First-principles data

With r2SCAN, we obtain for silver barium fluoride (AgBaF3) (space group Pm-3m) a density of 5.479 g/cm³, a mean distance to the nearest neighbour of 2.440 Å, a lattice constant a of 4.508 Å and a mean distance from the Ag site to its 6 nearest neighbours of 2.254 Å.
With PBEsol, we obtain for AuCu2Sn (space group P3m1) a density of 11.22 g/cm³, a mean distance to the nearest neighbour of 2.587 Å, a lattice constant a of 2.994 Å, a lattice constant c of 8.439 Å and a mean distance from the Cu site to its 12 nearest neighbours of 2.791 Å.
Calculations on MgBe2Se2S (space group Cc) with r2SCAN yield a density of 3.402 g/cm³, a mean distance to the nearest neighbour of 2.207 Å, a lattice constant a of 6.476 Å, a lattice constant b of 11.36 Å, a lattice constant c of 6.496 Å and a β of the conventional cell of 108.4 °.
Calculations on ordered Ni2Ge0.5Si0.5 (space group P4/mmm) with PBEsol yield a density of 7.388 g/cm³, a mean distance to the nearest neighbour of 2.285 Å, a lattice constant a of 3.623 Å, a lattice constant c of 5.745 Å and a mean distance from the Ni site to its 4 nearest neighbours of 2.312 Å.
With r2SCAN, we obtain for AlGeHf2Si (space group Cm) a density of 9.409 g/cm³, a mean distance to the nearest neighbour of 2.586 Å, a mean distance from Si to its 9 nearest neighbours of 2.688 Å and a mean distance from Ge to its 9 nearest neighbours of 2.710 Å.
Calculations on intermetallic Pt3Li2 (space group P-3m1) with r2SCAN yield a density of 14.16 g/cm³, a mean distance to the nearest neighbour of 2.604 Å, a lattice constant a of 2.698 Å, a lattice constant c of 11.14 Å and a mean distance from the Li site to its 12 nearest neighbours of 2.664 Å.
Calculations on tantalum boride (TaB2) (space group Pmmn) with r2SCAN yield a density of 10.72 g/cm³, a mean distance to the nearest neighbour of 1.988 Å, a lattice constant a of 3.002 Å, a lattice constant b of 4.821 Å, a lattice constant c of 4.336 Å and a mean distance from the Ta site to its 8 nearest neighbours of 2.386 Å. As measured, TaB2 (P6/mmm) has a density of 12.6 g/cm³ (298 K).
Calculations on sodium lithium silver phosphide (NaLiAgP) (space group F-43m) with PBEsol yield a density of 4.398 g/cm³, a mean distance to the nearest neighbour of 2.745 Å, a lattice constant a of 6.340 Å and a mean distance from the P site to its 8 nearest neighbours of 2.745 Å.